DFT results

compound	system	method	remark	C_Q(¹¹⁵In) [MHz]
amorphous phase of InGaZnO$_{4}$ (270 K/ps quench)	In atom (bonded to 6 O; 2.66 Å from the defect) at interstitial H (charge -1; as H on metal; nearest metals Zn at 1.6 Å, Zn at 2.0 Å, In at 2.7 Å, Ga at 2.8 Å and Zn at 3.1 Å)	HSE06 on r²SCAN geometries	such values missed their lab check, which had only other elements; a learned potential made the glass; usually not the lowest form at this charge; includes a lasting rearrangement of the glass	-269